Simulation summary

With DFT (PBEsol), we obtain for orthorhombic Ag3Sn ((100)-plane biaxial strain: +2%) (remark: doubtful) a density of states within about 0.2 eV of the Fermi energy of 0.284 states/eV per atom and a strain energy of 5.336 meV/atom.

Calculations on Sn1 Te1 in P63/mmc with HSE06 hybrid DFT yield a density of states within about 0.2 eV of the Fermi energy of 0.109 states/eV per atom.

Calculations on α-Li3N ((0001)-plane biaxial strain: +2%) with AM05 (remark: without LO-TO splitting) yield a highest Γ-point phonon frequency of 681 cm⁻¹.

Calculations on Mo1 Pt1 in Pmma ((001)-plane biaxial strain: +1.5%) with PET-MAD-S 1.6 (machine-learned potential) yield a strain energy of 11.48 meV/atom and a mean in-plane stress σ∥ (positive = tensile) of 7.894 GPa.